First-principles data

| Compound | Symmetry | System | Theory | Remark | Result | experiment |
|---|---|---|---|---|---|---|
| trigonal GaAl₂P₂As | P3m1, #156 | +2% uniaxial strain along [11-20] | DFT-r2SCAN | - | lowest optical phonon at the zone centre (negative if imaginary) 74.53 cm⁻¹; mean lattice thermal conductivity at 300 K 42.32 W/(m K); lattice thermal conductivity across the c axis at 300 K 47.22 W/(m K); lattice thermal conductivity along the c axis at 300 K 32.52 W/(m K); mean lattice thermal conductivity at 300 K with a single isotope of each element 42.97 W/(m K) | - |
| InCuSn | F-43m | - | PET-OMat-S (machine-learned potential) | - | lowest optical phonon at the zone centre (negative if imaginary) 112.9 cm⁻¹ | - |
| orthorhombic Ga₅AlN₄Sb₂ | Pmm2, #25 | - | MACE-MPA-0 (machine-learned potential) | - | lowest optical phonon at the zone centre (negative if imaginary) -239.9 cm⁻¹ | - |
| hexagonal Li₅Ag | P6̄2m, #189 | - | DFT-PBEsol | - | lowest optical phonon at the zone centre (negative if imaginary) 115.6 cm⁻¹ | - |
| hexagonal AgCu₆In | P6̄m2, #187 | - | DFT-PBEsol | - | lowest optical phonon at the zone centre (negative if imaginary) 71.58 cm⁻¹; resistivity from phonons at 300 K (in the basal plane) 4.849 μΩ cm; resistivity from phonons at 300 K (along c) 3.535 μΩ cm; electron-phonon coupling constant λ 0.197; electrons' mean free path at 300 K 24.11 nm | - |
| In5NP4 | R3m | +1.5% uniaxial strain along [0001] | DFT-r2SCAN | - | lowest optical phonon at the zone centre (negative if imaginary) 38.63 cm⁻¹ | - |
| beta-GaS | P63/mmc | +3% uniaxial strain along [11-20] | rVV10 | - | lowest optical phonon at the zone centre (negative if imaginary) 22.74 cm⁻¹ | - |
| tetragonal LiCuSc₂S₄ | I4̄2m, #121 | on the lattice of LiCuSc2Se4 | DFT-PBEsol | - | lowest optical phonon at the zone centre (negative if imaginary) 83.18 cm⁻¹ | - |
| tetragonal Cr₂Zn | I4/mmm, #139 | on the lattice of Cr2Al | DFT-HSE06 | - | lowest optical phonon at the zone centre (negative if imaginary) -100.1 cm⁻¹ | - |
| trigonal ZrSn₂S₄Se₂ | P3m1, #156 | -3% uniaxial strain along [11-20] | r2SCAN+D3(BJ) | - | lowest optical phonon at the zone centre (negative if imaginary) 20.40 cm⁻¹ | - |
| trigonal SrV₂PdS₈ | P3̄, #147 | - | r2SCAN+D3(BJ) | - | lowest optical phonon at the zone centre (negative if imaginary) 48.36 cm⁻¹ | - |
| orthorhombic Sr₂BeP₂ | Cmc2₁, #36 | - | DFT-PBEsol | - | lowest optical phonon at the zone centre (negative if imaginary) 77.06 cm⁻¹ | - |
| Ta3Ru | Immm | - | DFT-PBEsol | - | lowest optical phonon at the zone centre (negative if imaginary) 130.1 cm⁻¹ | - |
| tetragonal IrNiIn₄ | P4/mmm, #123 | - | HISS | - | lowest optical phonon at the zone centre (negative if imaginary) 87.35 cm⁻¹ | - |
| trigonal SrPtSeO₆ | P312, #149 | on the lattice of SrPtWO6 | r2SCAN+D3(BJ)-ATM | - | lowest optical phonon at the zone centre (negative if imaginary) 117.5 cm⁻¹; mean electronic relative permittivity 4.562; long-wavelength refractive index (mean over directions) 2.136; birefringence (extraordinary less ordinary index) -0.553 | - |
| tetragonal SnZnO₂ | I4₁/amd, #141 | - | SevenNet-0 (machine-learned potential) | - | lowest optical phonon at the zone centre (negative if imaginary) -274.8 cm⁻¹ | - |
| orthorhombic RbNaAuAs | Ama2, #40 | - | DFT-PBEsol | - | lowest optical phonon at the zone centre (negative if imaginary) 44.08 cm⁻¹ | - |
| Sr2CaAl | P4mm | - | SevenNet-0 (machine-learned potential) | doubtful: it relaxed to a cell whose proportions differ from the given one's by over 8% | lowest optical phonon at the zone centre (negative if imaginary) 44.60 cm⁻¹ | - |
| orthorhombic SnSi₃ | Pmmn, #59 | - | DFT-r2SCAN | - | lowest optical phonon at the zone centre (negative if imaginary) 75.07 cm⁻¹ | - |
| Ba2BiSbO6 | R-3 | - | DFT-r2SCAN | - | lowest optical phonon at the zone centre (negative if imaginary) 23.64 cm⁻¹ | - |
| orthorhombic TaV₂C₂ | Immm, #71 | - | SevenNet-l3i5 (machine-learned potential) | - | lowest optical phonon at the zone centre (negative if imaginary) 108.1 cm⁻¹ | - |
| cubic Ce₃YO | Pm3̄m, #221 | at 0.5 GPa | DFT-HSE06 | - | lowest optical phonon at the zone centre (negative if imaginary) 114.8 cm⁻¹ | - |
| tetragonal SrMoO₄ | - | - | DFT-r2SCAN | - | lowest optical phonon at the zone centre (negative if imaginary) 96.39 cm⁻¹; mean electronic relative permittivity 3.458; long-wavelength refractive index (mean over directions) 1.860; birefringence (extraordinary less ordinary index) 0.002 | refractive index = 1.91 (at 589 nm) |
| 2H delafossite AgAlO₂ | - | +2.25% uniaxial strain along [1-100] | DFT-PBEsol | - | lowest optical phonon at the zone centre (negative if imaginary) 50.84 cm⁻¹; mean lattice thermal conductivity at 300 K 36.03 W/(m K); lattice thermal conductivity across the c axis at 300 K 37.96 W/(m K); lattice thermal conductivity along the c axis at 300 K 32.19 W/(m K); mean lattice thermal conductivity at 300 K with a single isotope of each element 36.48 W/(m K) | - |
| Hf2Pt3Al | R-3m | - | MACE-MPA-0 (machine-learned potential) | - | lowest optical phonon at the zone centre (negative if imaginary) -45.05 cm⁻¹ | - |
| trigonal TiNb₂Si₂C₅ | P3m1, #156 | - | DFT-PBEsol | - | lowest optical phonon at the zone centre (negative if imaginary) 44.68 cm⁻¹ | - |
| rhombohedral GeTe | - | - | DFT-r2SCAN | - | lowest optical phonon at the zone centre (negative if imaginary) 107.6 cm⁻¹; mean lattice thermal conductivity at 300 K 3.395 W/(m K); lattice thermal conductivity across the c axis at 300 K 4.183 W/(m K); lattice thermal conductivity along the c axis at 300 K 1.820 W/(m K); mean lattice thermal conductivity at 300 K with a single isotope of each element 3.495 W/(m K) | thermal conductivity = 4.4 W/(m K), thermal conductivity = 3.37 W/(m K) (rhombohedral, polycrystal, 7.8e+20 carriers per cm³, 298 K, lattice part), thermal conductivity = 8 W/(m K) (rhombohedral, 300 K, total, p-type with high carrier concentration) |
| hexagonal RbKNaSb | P6₃mc, #186 | - | PET-OMAD-S (machine-learned potential) | - | lowest optical phonon at the zone centre (negative if imaginary) 36.18 cm⁻¹ | - |
| hexagonal Sc₂AuZnSi₂ | P6̄m2, #187 | - | SevenNet-0 (machine-learned potential) | - | lowest optical phonon at the zone centre (negative if imaginary) -84.85 cm⁻¹ | - |
| trigonal InGaSe₂ | P3m1, #156 | +3% shear strain between [11-20] and [0001] | r2SCAN+D3(BJ) | - | lowest optical phonon at the zone centre (negative if imaginary) 15.71 cm⁻¹ | - |
| CaYGaSi | Amm2 | - | PET-MAD-S 1.6 (machine-learned potential) | - | lowest optical phonon at the zone centre (negative if imaginary) 109.8 cm⁻¹ | - |
| GeSiC2 | P-6m2 | +1.5% uniaxial strain along [1-100] | rev-vdW-DF2 | - | lowest optical phonon at the zone centre (negative if imaginary) 40.26 cm⁻¹; mean lattice thermal conductivity at 300 K 58.28 W/(m K); lattice thermal conductivity across the c axis at 300 K 86.56 W/(m K); mean lattice thermal conductivity at 300 K with a single isotope of each element 61.88 W/(m K) | - |